DFT results

BaH$_2$TeO$_2$F$_4$ (space group No. 31), mobile holes (h⁺) by r2SCAN + spin-orbit coupling (remark: The holes are so heavy that they may hop rather than move in bands, which the calculation assumes) => Seebeck coefficient at 900 K (doping 1e+18 per cm³) 865 μV/K, Seebeck coefficient at 900 K (doping 1e+19 per cm³) 666 μV/K, Seebeck coefficient at 900 K (doping 1e+20 per cm³) 468 μV/K, Seebeck coefficient at 900 K (doping 1e+21 per cm³) 266 μV/K
magnesium cobalt sulfide (space group No. 227) by r2SCAN => rms displacement along one axis at 298 K (Mg) 0.086 Å, rms displacement along one axis at 298 K (Co) 0.067 Å, rms displacement along one axis at 298 K (S) 0.076 Å
Ba2Pd(AsO4)2 (space group C2/m), at 600 K by r2SCAN => cubic forces at classical thermal displacements percent of harmonic 23, four phonon percent of heat carrying phonons scattering 20, tunnelling percent of conductivity 22
tetragonal thallium monoselenide, mobile electrons by HSE06 + spin-orbit coupling => Seebeck coefficient at 900 K (doping 1e+18 per cm³) -194 μV/K, Seebeck coefficient at 900 K (doping 1e+19 per cm³) -339 μV/K, Seebeck coefficient at 900 K (doping 1e+20 per cm³) -208 μV/K, Seebeck coefficient at 900 K (doping 1e+21 per cm³) -89 μV/K
L12 LaPd$_3$ (space group No. 221) by r2SCAN => resistivity at 300 K 7.9 μΩ cm
HfSn$_2$F$_8$ (space group No. 12) by r2SCAN+rVV10 => nearest neighbours (Hf–F) 2.00 Å, nearest neighbours (Sn–F) 2.09 Å
La5Y3O12 (space group I212121) by r2SCAN => highest polar longitudinal frequency 568 cm-1
Ca(H$_2$PO$_4$)$_2$·H$_2$O (space group No. 2) by r2SCAN+rVV10 (remark: without LO-TO splitting) => top optical phonon 3573 cm⁻¹
InAlO$_3$ (space group No. 194) by r2SCAN => rms displacement along one axis at 0 K (In) 0.032 Å, rms displacement along one axis at 0 K (Al) 0.042 Å, rms displacement along one axis at 0 K (O) 0.051 Å
Li$_3$Zn$_2$Sn$_4$ (space group No. 194), mobile electrons by HSE06 + spin-orbit coupling => Seebeck coefficient at 600 K (doping 1e+18 per cm³) 13 μV/K, Seebeck coefficient at 600 K (doping 1e+19 per cm³) 13 μV/K, Seebeck coefficient at 600 K (doping 1e+20 per cm³) 13 μV/K, Seebeck coefficient at 600 K (doping 1e+21 per cm³) 12 μV/K
K$_2$MgSnTe$_4$ (space group No. 121), 300 K by r2SCAN+rVV10 => lattice thermal conductivity (a) 0.90 W/(m K), lattice thermal conductivity (b) 0.90 W/(m K), lattice thermal conductivity (c) 2.0 W/(m K)
CaBi$_2$O$_6$ (space group No. 162), 300 K by r2SCAN => lattice thermal conductivity (a) 8.2 W/(m K), lattice thermal conductivity (b) 8.2 W/(m K), lattice thermal conductivity (c) 3.8 W/(m K)